Computed values

ReInS$_3$ (P-1) by r2SCAN+rVV10 -> calculated bandgap 1.3 eV
ZrV2O5 (Cmc21) by r2SCAN+U -> calculated bandgap 1.3 eV
TiScMnO$_5$ (P2$_1$) by r2SCAN+U -> calculated bandgap 2.3 eV
TaAl$_3$Y$_2$Sr$_2$O$_{12}$ (P1) by HSE06 -> calculated bandgap 5.4 eV